Computed values

[r2SCAN] monoclinic HfO2 in P21/c, Y on Hf's site next to Zr on Hf's site, charge -1: q_Bader(O) for one atom 3.0 Å from the defect center (lower of 2 distinct values at this distance) = -1.36 e, partial charge q from Bader analysis of one O atom 3.0 Å away from the defect center, the higher in signed value of 2 types there = -1.30 e, QTAIM charge of a single O atom 3.3 Å away from the defect centre = -1.37 e, average partial charge from Bader analysis of 2 oxygen atoms 3.8 Å away from the defect center = -1.36 e, QTAIM charge of a single O atom 4.1 Å away from the defect centre = -1.36 e, average partial charge from Bader analysis of 2 oxygen atoms 4.2 Å away from the defect center = -1.35 e
[r2SCAN on r2SCAN+rVV10 geometries] clean monoclinic ZrO2(-111) slab, surface O atom (bonded to 2 Zr, and to C of the adsorbate; level with the adsorbate-free surface's top heavy atom) beside intact adsorbed dicobalt hexacarbonyl tert-butylacetylene, adsorbate coverage of 0.75 per nm² (remark: at best metastable, as a reacted form is lower): atoms-in-molecules (AIM) charge on O in the ground state = -1.30 e
[r2SCAN on r2SCAN+rVV10 geometries] clean (0001) face of Al2O3 in the alpha phase, O atom (bonded to C, and to Al of the surface; O-C 1.17 Å, O-surface Al 2.05 Å; one of 2 alike) of intact adsorbed dicobalt hexacarbonyl tert-butylacetylene, adsorbate coverage of 0.73 per nm² (remark: a bond of the surface opens): atoms-in-molecules (AIM) charge on O in the ground state = -1.26 e, initial-state O 1s CLS range over like atoms (max − min) = 0.08 eV
[r2SCAN] ordered Hf0.5Zr0.5O2 in Pc, defect pair of an yttrium atom occupying a hafnium lattice site and an aluminum atom occupying a zirconium lattice site, polar orthorhombic phase, alternating Hf/Zr (001) layers, charge state 0: q_Bader(O) for one atom 3.2 Å from the defect center (lower of 2 distinct values at this distance) = -1.40 e, partial charge q from Bader analysis of one O atom 3.2 Å away from the defect center, the higher in signed value of 2 types there = -1.28 e, QTAIM charge of a single O atom 3.4 Å away from the defect centre = -1.34 e, QTAIM charge of a single O atom 3.5 Å away from the defect centre = -1.45 e, QTAIM charge of a single O atom 3.6 Å away from the defect centre = -1.33 e, QTAIM charge of a single Hf atom 3.8 Å away from the defect centre = 2.65 e
[r2SCAN on r2SCAN+rVV10 geometries] hexagonal La2O3 with a bare (0001) surface, surface O atom (bonded to 2 La, and to Mo of the adsorbate; 1.0 Å above the adsorbate-free surface's top heavy atom) beside intact adsorbed MoF6, adsorbate coverage of 0.83 per nm² (remark: partly dissociated, with a bond stretched by over 18%; at best metastable, as a reacted form is lower; a bond of the surface opens): atoms-in-molecules (AIM) charge on O in the ground state = -0.95 e
[r2SCAN on r2SCAN+rVV10 geometries] α-cristobalite SiO2 (101) with silanol number αOH = 4.9 nm⁻² (single silanols), O atom (in C5H5MgO3; bonded to C and O; accepting an H bond from O; one of 2 alike) of the adsorbed product of the step O-Mg(C5H5)* + O3 → O-Mg(C5H5O3)* (earlier: MgCp2 binds at O-H and loses Cp as CpH), adsorbate coverage of 0.61 per nm² (remark: the product may have lower forms; less sure, as electrons probably drifted into a level that the hole pulls down): final-state Bader charge of O, including the core-hole charge = -0.36 e, number of electrons gained by the adsorbate on core-hole formation from Bader analysis, which overestimates the charge transfer = 0.09
[r2SCAN] β-Ga2O3 in C2/m, lead atom occupying a gallium lattice site, charge -1, on the Ga site with 6 O at 1.94 to 2.07 Å, atom: O with 2 Ga at 1.79 Å and 1 Pb at 2.28 Å, 2.3 Å from the defect: QTAIM atomic charge of O in the ground state = -1.30 e, Δq_Bader(O) relative to the pristine bulk = 0.00 e
[r2SCAN on r2SCAN+rVV10 geometries] hydroxylated (0001) surface of wurtzite ZnO with 5.6 bridging OH groups per nm², surface O atom (bonded to 2 H and Zn; donating an H bond to I, donating an H bond to O; 0.6 Å above the adsorbate-free surface's top heavy atom) beside reacted SiH2I2 (split into SiH2 (on O) and 2 × I (on Zn)), adsorbate coverage of 0.92 per nm² (remark: the slab has an unscreened polarization field; other products may be lower): atoms-in-molecules (AIM) charge on O in the ground state = -1.34 e, final-state Bader charge of O, including the core-hole charge = -0.85 e
[r2SCAN] bixbyite In2O3 in Ia-3, Ti on In's site next to Zn on In's site, charge 0, on the In site with 6 O at 2.18 Å and the In site with 6 O at 2.13 to 2.23 Å: QTAIM charge of a single O atom 4.5 Å away from the defect centre = -1.28 e, QTAIM charge of a single In atom 5.4 Å away from the defect centre = 1.94 e